Within HSE06, Mn on Si's site in 3C-SiC (F-43m) (neutral, 3 unpaired electrons) (remark: rough, as its electronic state depends on the k-points) is found to have a distance between Mn and its 3 nearest C neighbours of 1.97 angstrom and a Mn–C distance (4th nearest C atom) of 1.97 angstrom.